Computed values

- amorphous SiO$_2$ surface model (OH coverage = 4.1 nm⁻²), band of the rock of CH3 bonded to C (mixed with the N-C stretch of CH2 bonded to C and N; C-C stretch of CH3 bonded to C; the 2nd highest in wavenumber of 3 such; one mode per cell) at the reacting site before the step O-H* + O-Hf(NEtMe)3* → (O)2Hf(NEtMe)2* + HNEtMe (earlier: Hf(NEtMe)4 binds at O-H and loses NEtMe as HNEtMe), 1.5 nm² supercell: DFT-PBEsol (remark: not checked against measurements; one small patch, and a learned potential made the glass; rough, from few k-points) IR band intensity per simulation cell (sum over both field directions parallel to the surface) 46 km/mol
- ($\bar{1}$11) facet of monoclinic HfO$_2$ hydroxylated to 2.3 terminal and 2.3 bridging OH sites per nm², band of the twist of CH2 bonded to Al and C (mixed with the rock of CH3 bonded to C; one mode per cell) at the reacting site after the step O-H* + AlEt3 → O-AlEt2* + C2H6, 1.3 nm² supercell: DFT-PBEsol (remark: not checked against measurements; the product may have lower forms) IR band intensity per simulation cell (electric field along the surface normal) 0.4 km/mol
- amorphous InGaZnO$_4$ surface model (OH coverage = 6.9 nm⁻²), band of the O-C stretch of CH bonded to two C and O (mixed with the C-C stretch of CH3 bonded to C; one mode per cell) at the reacting site before the step O-AlMe(OiPr)* + H2O → O-Al(OH)(OiPr)* + CH4 (earlier: AlMe2(OiPr) monomer binds at O-H and loses Me as CH4), 1.2 nm² supercell: DFT-PBEsol (remark: not checked against measurements; one small patch, and a learned potential made the glass; rough, from few k-points) IR band intensity per simulation cell (sum over both field directions parallel to the surface) 83 km/mol
- bare GaN(10$\bar{1}$0), band of the antisymmetric C-H stretch of CH3 bonded to Si (the highest in wavenumber of 3 such; 2 modes per cell) at the reacting site after the step SiMe3(NMe2) → SiMe3* + NMe2*, 1.0 nm² supercell: r²SCAN+rVV10 (remark: not checked against measurements; the product may have lower forms) IR band intensity per simulation cell (electric field along the surface normal) 0.0 km/mol
- clean (0001) surface of ruthenium, band of the antisymmetric C-H stretch of CH3 bonded to Ru and Si (2 modes per cell) at the reacting site after the step SiHMe3 → SiMe3* + H*, 1.0 nm² supercell: DFT-PBEsol (remark: not checked against measurements; the product may have lower forms) IR band intensity per simulation cell (electric field along the surface normal) 0.0 km/mol
- ZnO(0001) (wurtzite, hydroxylated, bridging OH 5.6/nm²), band of the Mo-O stretch of OH bonded to Mo and Zn (mixed with the skeletal bend at Zn bonded to four O; one mode per cell) at the reacting site after the step O-H* + MoO2Cl2 → O-MoO2Cl* + HCl, 1.1 nm² supercell: DFT-PBEsol (remark: not checked against measurements; the slab has an unscreened polarization field; the product may have lower forms) IR band intensity per simulation cell (electric field along the surface normal) 0.0 km/mol
- clean (110) surface of molybdenum, band of the symmetric Mo-Cl stretch of Cl bonded to three Mo (mixed with the symmetric W-Cl stretch of Cl bonded to Mo and W; one mode per cell) at the reacting site after the step WCl5 → WCl4* + Cl*, 1.1 nm² supercell: DFT-PBEsol (remark: not checked against measurements; the product may have lower forms) IR band intensity per simulation cell (electric field along the surface normal) 1.8 km/mol
- hydroxyl-covered (0001) face of alpha-Al$_2$O$_3$ with 15.3 bridged OH groups/nm², band of the skeletal bend at CH bonded to two C (mixed with the skeletal bend at C bonded to two C and Si; the 4th highest in wavenumber of 4 such; one mode per cell) at the reacting site after the step O-H* + SiPh(OMe)3 → O-SiPh(OMe)2* + MeOH, 1.4 nm² supercell: DFT-PBEsol (remark: not checked against measurements; the product may have lower forms; rough, from few k-points) IR band intensity per simulation cell (sum over both field directions parallel to the surface) 0.2 km/mol